- fcc Cu Σ3 [1-10] ATGB with (552)/(112) planes: r²SCAN shortest Cu-Cu distance 2.43 Å